Calculated properties

crystal; space group; system; method; result
Zr3HfO8 (zirconium hafnium oxide); Pmm2; -1.5% uniaxial strain parallel to [100]; PBEsol; "cell parameter a 3.525 angstrom; cell parameter along the b axis 7.219 angstrom; cell length c 5.172 angstrom; ρ_calc 7.319 g cm⁻³; average nearest-neighbor distance 2.064 angstrom; d_min(Hf–first shell) 2.049 angstrom"
CdZnAsCl; P3m1; -; PBE+D3(BJ); "cell parameter a 4.390 angstrom; cell length c 6.489 angstrom; ρ_calc 4.418 g cm⁻³; average nearest-neighbor distance 2.492 angstrom"
GeSi5; I-4m2; -1% biaxial strain in the (110) plane; PBEsol; "cell parameter a 3.872 angstrom; cell length c 16.25 angstrom; ρ_calc 2.905 g cm⁻³; average nearest-neighbor distance 2.356 angstrom; d_min(Ge–first shell) 2.385 angstrom; longest Ge bond length in the first coordination shell 2.385 angstrom"
HfTi3O8 (hafnium titanium oxide); Immm; -; PBE; "cell parameter a 6.075 angstrom; cell parameter along the b axis 6.622 angstrom; cell length c 6.672 angstrom; ρ_calc 5.569 g cm⁻³; average nearest-neighbor distance 1.975 angstrom"